{"compound": "Al₀.₂₅Ga₀.₇₅N capped with Si₃N₄ on its polar surfaces", "system": "Ga atom (bonded to 3 N at 1.85 to 1.88 Å; 2.4 Å from the defect's centre; 4.1 Å into the Al0.25Ga0.75N from the interface at the N face (000-1) of Al0.25Ga0.75N) at an N vacancy (charge +3; 3.3 Å into the Al0.25Ga0.75N from the interface at the N face (000-1) of Al0.25Ga0.75N) in a stack", "method": "HSE06", "remark": "one small model of the interface", "ground-state Ga partial charge from intrinsic atomic orbitals [e]": 0.89}
{"compound": "a-SiO₂-coated a-InGaZnO₄ (model structure 2)", "system": "Ga atom (bonded to 3 O at 1.82 to 1.96 Å and 1 N at 1.91 Å; bonded to the added N; 4.1 Å into the amorphous InGaZnO4 from the interface) at an O vacancy with added N (charge +1; 2.2 Å into the amorphous InGaZnO4 from the interface) in a stack", "method": "HSE06", "remark": "one small model of the interface; includes a wider rearrangement of the stack; atoms move off their sites", "ground-state Ga partial charge from intrinsic atomic orbitals [e]": 1.02}
{"compound": "Al2O3 on Ga-terminated GaSb(001)", "system": "Ga atom (bonded to 3 O at 1.97 to 2.15 Å and 2 Sb at 2.68 to 2.73 Å; 0.5 Å into the GaSb from the interface) in a stack", "method": "HSE06", "remark": "one small model of the interface", "ground-state Ga partial charge from intrinsic atomic orbitals [e]": 0.59}